First-principles data

DFT-PBEsol run on bct indium metal, (0 0 1) surface plane, 6.5 Å thick layer finished: ⟨d_NN⟩ = 3.299 Å, film thickness (nucleus to nucleus) = 4.457 Å
HSE06@PBE run on Al₃AsP₂ (space group P3m1, no. 156), (11-20) surface plane, 7.8 Å thick layer finished: CBM depth below vacuum = 4.09 eV
DFT-PBEsol run on Co₂Fe₃Ni (space group P4/mmm, no. 123), (1 1 0) surface plane, 6.1 Å thick layer finished: density of states within about 0.2 eV of the Fermi energy = 0.751 states/eV per atom, maximum local spin moment = 2.988 μ_B
DFT-PBE run on PS₃Sn, substitutional Ga impurity at the Sn site in a sheet, 1 of 6 replaced finished: unit-cell edge length a = 6.649 Å, z_max − z_min of the atomic positions = 3.578 Å, mean dopant-site bond length (CN = 6) = 2.723 Å, relative change in area per atom = -0.253 %